Calculations on a 2D sheet of 2H-tungsten ditelluride (layer count 1) with r2SCAN meta-GGA yield an E_vac − E_CBM of 3.69 eV. With HSE06 hybrid DFT, we obtain for a film with its surfaces parallel to the (100) planes of KCuO2 (potassium cuprate(III)) (≈9 Å thick, K → Rb substitution at the outermost K sites) an E_vac − E_CBM of 2.12 eV. Calculations on a 2D sheet of rhombohedral CaMgP2Se6 (R3) (4 monolayers) with r²SCAN+rVV10 yield an E_vac − E_CBM of 4.05 eV. With DFT (PBEsol), we obtain for the (11-20) surface of MgCd3Se3Te (P3m1) (4.4 Å film) an E_vac − E_CBM of 3.56 eV. Calculations on a (100)-oriented surface of tetragonal Ge2PtZr2 (P4/mbm) (6.5 Å thin film) with DFT (PBEsol) yield an E_vac − E_CBM of 3.61 eV. With DFT-LDA, we obtain for a (0001)-oriented surface of alpha-gallium oxide (R-3c) (4.5 Å thin film) an E_vac − E_CBM of 4.17 eV. As measured, Ga2O3 (β) has an electron affinity of 4 eV (bulk). With r2SCAN meta-GGA, we obtain for the (010) surface of monoclinic ScOF (P21/c) (5.1 Å film) an E_vac − E_CBM of 0.88 eV. Calculations on a (110)-oriented surface of tetragonal HgSe2Zn (I-42d) (6.3 Å thin film) with r2SCAN meta-GGA yield an E_vac − E_CBM of 4.20 eV. With HSE06+D3(BJ), we obtain for a sheet of HfZr2S3Se3 (Cm) (2 layers) (remark: doubtful) an E_vac − E_CBM of 4.92 eV. Calculations on a 2D sheet of trigonal GeInTe3 (P-31m) (2 monolayers) with PBEsol+D3(BJ) yield an E_vac − E_CBM of 4.57 eV. With r²SCAN+D3(BJ), we obtain for a (001)-oriented surface of monoclinic Ca2SiO4 (dicalcium silicate) (C2/c) (8.9 Å thin film) an E_vac − E_CBM of 2.15 eV. With SG4, we obtain for a sheet of ZrGeSSe3 (Cmc21) (2 layers) an E_vac − E_CBM of 4.06 eV. With HISS, we obtain for a (11-20)-oriented surface of rhombohedral KTaO3 (potassium tantalate) (R-3) (10.9 Å thin film) an E_vac − E_CBM of 1.32 eV. With HISS, we obtain for a (100)-oriented surface of tetragonal Ag2KO4V (I-42m) (5.8 Å thin film) an E_vac − E_CBM of 3.16 eV. Calculations on a (010)-oriented surface of orthorhombic KNa2P (Pmmn) (16.0 Å thin film) with r²SCAN+D3(BJ) yield an E_vac − E_CBM of 1.85 eV. Calculations on a 2D sheet of hexagonal SnTe2Zn (P63mc) (layer count 1) with PBEsol+D3(BJ) (remark: doubtful) yield an E_vac − E_CBM of 4.76 eV. Calculations on the (010) surface of Mg2Cd3Se2Te3 (Imm2) (8.9 Å film) with r²SCAN+rVV10 yield an E_vac − E_CBM of 3.88 eV. Calculations on a 2D sheet of rhombohedral GeI2La2 (R-3m) (layer count 1) with rev-vdW-DF2 yield an E_vac − E_CBM of 4.62 eV. With rev-vdW-DF2, we obtain for a 2D sheet of PdSe4Sn an E_vac − E_CBM of 5.09 eV. With r²SCAN+D4, we obtain for a (11-20)-oriented surface of trigonal CaCu2S2 (P-3m1) (11.5 Å thin film) an E_vac − E_CBM of 2.40 eV. With r2SCAN meta-GGA, we obtain for the (001) surface of GaP (P42/mnm) (3.8 Å film) an E_vac − E_CBM of 3.65 eV. When GaP (F-43m) is measured, the electron affinity is 3.61 eV. With N12-SX, we obtain for a (010)-oriented surface of monoclinic S5Sc4Se (C2/m) (3.7 Å thin film) an E_vac − E_CBM of 3.93 eV. With EV93, we obtain for a 2D sheet of HfSSe an E_vac − E_CBM of 4.56 eV. With HSEsol+SOC, we obtain for the (11-20) surface of Ga3AlN4 (R3m) (6.3 Å film) an E_vac − E_CBM of 3.50 eV.